| Compound | Symmetry | Theory | Result |
|---|---|---|---|
| AlMg3Pd2Y3 | P-62m, #189 | r2SCAN meta-GGA | electrons per atom (filled shells, Y 4d) 2.1; band centre from the Fermi level (filled shells, Y 4d) -1.83 eV; electrons per atom (filled shells, Pd 4d) 9.4; band centre from the Fermi level (filled shells, Pd 4d) -3.26 eV; electrons per atom (filled shells, Al 3p) 3.3; band centre from the Fermi level (filled shells, Al 3p) -2.12 eV |
| CaLa2ScTe4 | P2/m, #10 | r²SCAN+rVV10 | electrons per atom (filled shells, La 5d) 2.3; electrons per atom (filled shells, La 4f) 0.2; band centre from the Fermi level (filled shells, La 4f) -2.17 eV; electrons per atom (filled shells, Sc 3d) 1.9; band centre from the Fermi level (filled shells, Sc 3d) -2.60 eV; electrons per atom (filled shells, Te 5s) 1.7 |
| Cu5SnY12 | Immm, #71 | r2SCAN meta-GGA | electrons per atom (filled shells, Sn 5p) 3.4; band centre from the Fermi level (filled shells, Sn 5p) -2.25 eV |
| InLa2Pd3Si4 | P-4m2, #115 | r2SCAN meta-GGA | electrons per atom (filled shells, In 5s) 0.9; band centre from the Fermi level (filled shells, In 5s) -7.01 eV; electrons per atom (filled shells, In 5p) 2.1; band centre from the Fermi level (filled shells, In 5p) -4.21 eV; electrons per atom (filled shells, Si 3p) 2.8; band centre from the Fermi level (filled shells, Si 3p) -3.30 eV |
| YCo3P2 | Pmmn | r2SCAN meta-GGA | electrons per atom (filled shells, Y 4d) 2.4; band centre from the Fermi level (filled shells, Y 4d) -3.38 eV; electrons per atom (filled shells, Co 3d) 7.9; band centre from the Fermi level (filled shells, Co 3d) -2.16 eV; electrons per atom (filled shells, P 3p) 3.7; band centre from the Fermi level (filled shells, P 3p) -5.11 eV |
| TaNb2WSe8 | Imm2 | r²SCAN+rVV10 | electrons per atom (filled shells, Ta 5d) 3.9; electrons per atom (filled shells, Nb 4d) 4.1; band centre from the Fermi level (filled shells, Nb 4d) -2.83 eV; electrons per atom (filled shells, W 5d) 4.9; band centre from the Fermi level (filled shells, W 5d) -2.78 eV; electrons per atom (filled shells, Se 4p) 4.3 |
| K2LiTa6O12(PO4)3 | P1 | r2SCAN meta-GGA | electrons per atom (filled shells, O 2p) 5.0; band centre from the valence band top (filled shells, O 2p) -2.56 eV |
| Te2Zr3 | I4/mmm, #139 | r²SCAN+rVV10 | electrons per atom (filled shells, Zr 4d) 3.1; band centre from the Fermi level (filled shells, Zr 4d) -1.61 eV; electrons per atom (filled shells, Te 5s) 1.7; band centre from the Fermi level (filled shells, Te 5s) -11.96 eV; electrons per atom (filled shells, Te 5p) 4.4; band centre from the Fermi level (filled shells, Te 5p) -3.63 eV |
| AgLa7Ni2 | P4/mbm, #127 | r2SCAN meta-GGA | electrons per atom (filled shells, La 5d) 2.3; band centre from the Fermi level (filled shells, La 5d) -1.26 eV; electrons per atom (filled shells, La 4f) 0.1; band centre from the Fermi level (filled shells, La 4f) -1.11 eV; electrons per atom (filled shells, Ni 3d) 8.8; band centre from the Fermi level (filled shells, Ni 3d) -2.01 eV |
| CuF7Sb | Imma, #74 | r²SCAN+U | electrons per atom (filled shells, F 2p) 5.6; band centre from the valence band top (filled shells, F 2p) -2.53 eV |
| Cu2MnHfS4 | I-42m | r2SCAN meta-GGA | electrons per atom (filled shells, Cu 3d) 9.7; band centre from the valence band top (filled shells, Cu 3d) -1.61 eV; electrons per atom (filled shells, Mn 3d) 5.3; band centre from the valence band top (filled shells, Mn 3d) -2.98 eV; electrons per atom (filled shells, Hf 5d) 2.6; electrons per atom (filled shells, S 3p) 4.9 |
| AgO14P4Ru2 | P-1, #2 | r2SCAN meta-GGA | electrons per atom (filled shells, Ag 4d) 9.9; band centre from the Fermi level (filled shells, Ag 4d) -2.18 eV; electrons per atom (filled shells, Ru 4d) 6.0; band centre from the Fermi level (filled shells, Ru 4d) -3.22 eV; electrons per atom (filled shells, P 3p) 1.0; band centre from the Fermi level (filled shells, P 3p) -7.39 eV |
| Bi7O24SrTi6 | P1, #1 | r2SCAN meta-GGA | electrons per atom (filled shells, Bi 6s) 1.7; band centre from the valence band top (filled shells, Bi 6s) -8.27 eV; electrons per atom (filled shells, Bi 6p) 1.3; band centre from the valence band top (filled shells, Bi 6p) -3.82 eV; electrons per atom (filled shells, Ti 3d) 2.0; band centre from the valence band top (filled shells, Ti 3d) -3.29 eV |
| CsHg2I8Mn | P-1, #2 | r²SCAN+U+rVV10 | electrons per atom (filled shells, I 5p) 5.4; band centre from the Fermi level (filled shells, I 5p) -1.59 eV |
| Sr2GaSbS5 | Cmc21 | r2SCAN meta-GGA | electrons per atom (filled shells, S 3p) 4.9; band centre from the valence band top (filled shells, S 3p) -2.45 eV |
| LaRhZn4 | F-43m | r2SCAN meta-GGA | electrons per atom (filled shells, Zn 3d) 9.9; band centre from the valence band top (filled shells, Zn 3d) -7.91 eV |
| C6H5F | P43212, #96 | r²SCAN+rVV10 | electrons per atom (filled shells, C 2p) 2.8; band centre from the valence band top (filled shells, C 2p) -4.16 eV; electrons per atom (filled shells, H 1s) 0.7; band centre from the valence band top (filled shells, H 1s) -5.28 eV; electrons per atom (filled shells, F 2p) 5.3; band centre from the valence band top (filled shells, F 2p) -5.48 eV |
| Al12Ba6Bi2O27 | R3, #146 | r2SCAN meta-GGA | electrons per atom (filled shells, Al 3p) 0.7; band centre from the valence band top (filled shells, Al 3p) -3.35 eV; electrons per atom (filled shells, O 2p) 5.3; band centre from the valence band top (filled shells, O 2p) -2.26 eV |
| BaCu2EuF2Te2 | P4mm, #99 | r2SCAN meta-GGA | electrons per atom (filled shells, F 2p) 5.6; band centre from the valence band top (filled shells, F 2p) -7.03 eV |
| AsBaBi | C2/m, #12 | r²SCAN+rVV10 | electrons per atom (filled shells, Ba 5p) 6.0; band centre from the Fermi level (filled shells, Ba 5p) -13.66 eV; electrons per atom (filled shells, Bi 6s) 1.9; band centre from the Fermi level (filled shells, Bi 6s) -10.97 eV; electrons per atom (filled shells, Bi 6p) 3.4; band centre from the Fermi level (filled shells, Bi 6p) -2.65 eV |
| As4Cl2Cu2S3 | P21/m, #11 | r²SCAN+rVV10 | electrons per atom (filled shells, Cu 3d) 9.7; band centre from the valence band top (filled shells, Cu 3d) -1.28 eV; electrons per atom (filled shells, As 4s) 1.8; band centre from the valence band top (filled shells, As 4s) -10.34 eV; electrons per atom (filled shells, As 4p) 3.0; electrons per atom (filled shells, S 3p) 4.4 |
| ordered CoTe1.5Se0.5 | C2/m, #12 | r²SCAN+rVV10 | electrons per atom (filled shells, Co 3d) 7.9; band centre from the Fermi level (filled shells, Co 3d) -1.67 eV; electrons per atom (filled shells, Te 5s) 1.9; band centre from the Fermi level (filled shells, Te 5s) -11.56 eV; electrons per atom (filled shells, Te 5p) 4.1; band centre from the Fermi level (filled shells, Te 5p) -3.39 eV |
| La8RuIr2Pt | P2/m | r2SCAN meta-GGA | electrons per atom (filled shells, La 5d) 2.0; band centre from the Fermi level (filled shells, La 5d) -2.02 eV; electrons per atom (filled shells, La 4f) 0.2; band centre from the Fermi level (filled shells, La 4f) -2.24 eV; electrons per atom (filled shells, Ru 4d) 7.4; band centre from the Fermi level (filled shells, Ru 4d) -2.13 eV |
| Ba8Zn | Fmmm, #69 | r2SCAN meta-GGA | electrons per atom (filled shells, Ba 5p) 6.0; band centre from the Fermi level (filled shells, Ba 5p) -14.77 eV; electrons per atom (filled shells, Zn 3d) 10; band centre from the Fermi level (filled shells, Zn 3d) -7.12 eV |